Calculated properties

| Crystal | Space group | Functional | Energy of formation [eV per atom] |
|---|---|---|---|
| K$_6$TcF$_{12}$ | P$\bar{1}$ | DFT (r2SCAN) | -2.61 |
| Ca$_3$Y$_4$S$_8$ | C2/m | DFT (r2SCAN) | -2.39 |
| Pd$_8$AlSn$_2$ | Immm | DFT (r2SCAN) | -0.53 |
| Ba$_2$ZnSe$_2$F$_2$ | P$\bar{4}$m2 | DFT (r2SCAN) | -2.70 |